cassiterite (tin dioxide), Sb-Zn pair (Sb_Sn–Zn_Sn), charge +1, spin 1, about C1 symmetry, nucleus: Sn with 6 O at 2.03 to 2.08 Å, 4.68 Å from the atom with the most spin by r2SCAN on HSE06 geometries (remark: the isotropic part lacks core polarization) => Fermi contact term of the ¹¹⁹Sn hyperfine interaction 26.6 MHz, axial component b of the tin-119 hyperfine tensor (A∥ = A_iso + 2b) 0.15 MHz